Calculations on cubic Ca1 Hf1 Na1 Nb1 O6 [F-43m] (cell parameters taken from NaSrHfNbO6) with DFT (r2SCAN) yield an effective mass of electrons of 0.53 m0.